Si(001)-2×1 with adsorbed H on all spectator sites, band of the twist of GeH2 bonded to Ge and Si (mixed with the wag of GeH2 bonded to Ge and Si; one mode per cell) at the reacting site after the step Ge2H6(g) → Ge2H5* + H* (at the two atoms of one dimer (bare Si and bare Si)), cell covering 2.4 square nanometres; PBEsol (remark: not checked against measurements; the product may have lower forms; rough, from few k-points); infrared intensity (per cell, summed over both in-plane directions) 41 km/mol
low-cristobalite SiO2(101) (single-silanol coverage: 4.9 nm⁻²), band of the bend of OH bonded to Si (mixed with the Si-O stretch of OH bonded to Si; one mode per cell) at the reacting site after the step O-HfCl3* + H2S → O-HfCl2(SH)* + HCl (earlier: HfCl4 binds at O-H and loses Cl as HCl), cell covering 1.6 square nanometres; PBEsol (remark: not checked against measurements; the product may have lower forms; rough, from few k-points); infrared intensity (per cell, summed over both in-plane directions) 120 km/mol
β-Si3N4(0001) with 6.0 NH2 and 6.0 NH per nm², band of the bend of NH bonded to Ru and Si (mixed with the bend of CH bonded to two C and Ru; the higher in wavenumber of 2 such; one mode per cell) at the reacting site after the step N-H* + RuCp2 → N-Ru(C5H5)* + CpH, 1.5 nm² cell; HSE06-D3(BJ) (remark: not checked against measurements; the product may have lower forms); infrared intensity (per cell, field normal to the surface) 50 km/mol